First-principles data

| Crystal | Symmetry | Case | Theory | Remark | Result |
|---|---|---|---|---|---|
| SiC | F4̄3m | substitutional Sn on the Si site at the (111) intrinsic stacking fault, charge state 0, relative to its bulk site | r2SCAN (VASP) | not checked against measurements | segregation energy in a hexagonally stacked layer 0.3 Å from the fault centre towards the cation face -0.050 eV; relative energy of the site in a hexagonally stacked layer 2.2 Å from the fault centre towards the anion-terminated face -0.041 eV; E_seg (cubic stacking, 2.8 Å from the fault midplane toward the cation face) 0.001 eV; segregation energy E_seg (negative if favorable) in locally cubic stacking, 4.7 Å from the fault center on the anion-face side 0.004 eV; segregation energy E_seg (negative if favorable) in locally cubic stacking, 12.3 Å from the fault center on the anion-face side 0.000 eV |
| Ge | Fd3̄m | sulfur on a germanium site at a coherent twin boundary (CTB) on (111), charge state 0, relative to its bulk site | HSE06 on r2SCAN geometries (VASP) | not checked against measurements; a lower structure may be missing | relative energy of the site with local hexagonal stacking at a distance of 1.2 Å from the middle of the fault -0.176 eV; relative energy of the site with local cubic stacking at a distance of 2.1 Å from the middle of the fault -0.010 eV |
| GaAs | F4̄3m | silicon on an arsenic site at a coherent twin boundary (CTB) on (111), polar rotation twin boundary, defect charge -1, with respect to the same defect in the bulk on the lower-energy side | r2SCAN (VASP) | not checked against measurements; uncertain by about 0.005 eV from the potential step across the fault | segregation energy in a hexagonally stacked layer 1.2 Å from the fault centre towards the cation face 0.020 eV; segregation energy E_seg (negative if favorable) in locally cubic stacking, 2.1 Å from the fault center on the anion-face side 0.007 eV; E_seg (cubic stacking, 4.5 Å from the fault midplane toward the cation face) -0.001 eV; segregation energy E_seg (negative if favorable) in locally cubic stacking, 5.3 Å from the fault center on the anion-face side 0.000 eV |
| Si | Fd-3m | Sc on Si's site at the extrinsic stacking fault on (111), charge -1, relative to its site in the bulk | HSE06 on r2SCAN geometries (VASP) | not checked against measurements; a lower structure may be missing | relative energy of the site with local cubic stacking at a distance of 1.2 Å from the middle of the fault -0.052 eV; relative energy of the site with local hexagonal stacking at a distance of 2.0 Å from the middle of the fault -0.026 eV |
| Al | Fm3̄m | substitutional Pt on the Al site at the (111) intrinsic stacking fault, relative to the bulk site | r2SCAN (VASP) | not checked against measurements | relative energy of the site with local hexagonal stacking at a distance of 1.2 Å from the middle of the fault 0.058 eV; relative energy of the site with local cubic stacking at a distance of 3.5 Å from the middle of the fault 0.111 eV; relative energy of the site with local cubic stacking at a distance of 5.8 Å from the middle of the fault -0.054 eV; relative energy of the site with local cubic stacking at a distance of 10.4 Å from the middle of the fault -0.019 eV |
| Ag | Fm-3m | Au on Ag's site at the intrinsic stacking fault on (111), relative to its site in the bulk | r2SCAN (VASP) | not checked against measurements | relative energy of the site with local hexagonal stacking at a distance of 1.2 Å from the middle of the fault 0.004 eV; relative energy of the site with local cubic stacking at a distance of 3.6 Å from the middle of the fault 0.001 eV; relative energy of the site with local cubic stacking at a distance of 5.9 Å from the middle of the fault 0.000 eV; relative energy of the site with local cubic stacking at a distance of 10.7 Å from the middle of the fault 0.000 eV |